Computed values

| compound | symmetry | system | experimental value | method | remark | formation enthalpy [eV/atom] |
|---|---|---|---|---|---|---|
| zinc aluminum tin oxide ZnAl₂SnO₆ | R3 | - | - | DFT-LDA | doubtful: it includes the strain energy of another functional's geometry | -2.60 |
| Sn4N | Cmce | - | - | GAM | doubtful: it includes the strain energy of another functional's geometry | 0.45 |
| silver tin bismuth telluride Ag₂SnBiTe₄ | Imma | 46% unlike-species pairs, Imma ordering | - | r2SCAN meta-GGA | - | -0.18 |
| RbLiGeF₆ | P312 | - | - | MS2 | doubtful: it includes the strain energy of another functional's geometry | -2.69 |
| Sn4GeTe5 | I4 | - | - | r2SCAN meta-GGA | doubtful: it includes the strain energy of another functional's geometry | -0.20 |
| BaGe₇P₁₀ | P1 | - | - | DFT (PBEsol) | - | -0.15 |
| Sc5SeO4 | R-3m | - | - | MACE-MPA-0 (machine-learned potential) | - | -2.67 |
| Hf-Au-Al compound Hf₂AuAl | I4/mmm | - | - | vdW-DF3-opt1 | - | -0.44 |
| Nb-Ir-Fe compound NbIr₂Fe | Cmcm | - | - | MACE-MPA-0 (machine-learned potential) | - | -0.41 |
| Ta-Ir-Co compound Ta₂Ir₅Co | Amm2 | - | - | r2SCAN meta-GGA | doubtful: it includes the strain energy of another functional's geometry | -0.61 |
| ordered Mg₀.₄Zn₀.₆S₀.₈Se₀.₂ | Imm2 | - | - | HSE06 hybrid DFT | - | -1.15 |
| Sr-Mg-Pt-Sn compound SrMgPt₄Sn₂ | R3̄m | - | - | DFT (PBEsol) | - | -0.67 |
| sodium beryllium zinc phosphide NaBe₂Zn₂P₃ | R3m | 67% unlike-species pairs, R3m ordering | - | r2SCAN meta-GGA | - | -0.36 |
| Bi₄S₂TeSeCl₄ | Cm | - | - | r²SCAN+D3(BJ) | - | -0.76 |
| zirconium silicide Zr₂Si | I4/mmm | - | Zr2Si (CuAl2 type, I4/mcm): formation enthalpy -50 kcal/mol (298 K) | OFR2 | - | -0.71 |
| hafnium titanium nitride HfTi₂N | Cmmm | - | - | DFT-LDA | doubtful: it includes the strain energy of another functional's geometry | -1.20 |